Simulation summary

Crystal, System, Theory, Remark, Result
one Zn atom on free-standing monolayer GaSe with one Se vacancy in the upper face, -, r²SCAN+rVV10, not checked against measurements; a lower state that displaces an atom of the sheet isn't counted, barrier to cross the sheet from its most stable binding site 1.85 eV
"Ca-substituted InP (F-43m, In-site dopant fraction 6.25%, dopant concentration 1.2×10²¹ cm⁻³)", "regular array of uncharged dopant atoms, r2SCAN+rVV10-optimized cell of the undoped host, spin-orbit effects omitted", LAK on r²SCAN geometries, the same calculation in HSE06 missed its lab check, "shift of the absorption onset to higher energy on adding as many holes to the rigid bands of the undoped host 0.461 eV; plasma effective mass of holes (undoped host, rigid bands, same carrier density) 0.575 m_e; ħω_p (unscreened, undoped host in the RBA, equal hole density) 1.71 eV"
"SiGe:Cd (F-43m, N_Cd = 3.7×10²⁰ cm⁻³, 1.56% of Si sites)", "atomically ordered alloy, neutral dopants on a regular lattice, r2SCAN cell of the dopant-free crystal, SOC off", r²SCAN, not checked against measurements; its carriers are neither clearly free nor bound, host-core-aligned shift of the conduction band minimum (CBM) with doping 0.036 eV; Bloch spectral weight of the CB edge 98 %; CBM weight on Cd 0.4 %
the reaction Si2Cl6* → SiCl2SiCl3* + Cl* on Si-terminated PtSi(011) (axes b < a < c) precovered with 3.8 CH2CHCH2 per nm², 1.58 nm² cell, harmonic transition-state theory on rev-vdW-DF2, "this method missed its lab check on clean surfaces' barriers; the barrier may be too high, as the path starts above the reactants' lowest state; the barrier may be too low, as DFT didn't follow the whole path; may be too fast, as any rise to the separated fragments isn't counted", "decadic logarithm of the forward rate coefficient in s⁻¹ at 200 °C 0.4; decadic logarithm of the forward rate coefficient in s⁻¹ at 300 °C 2.6; decadic logarithm of the forward rate coefficient in s⁻¹ at 400 °C 4.2; base-10 logarithm of the reaction probability per incident gas molecule at 300 °C, if not blocked by the layer -9.5"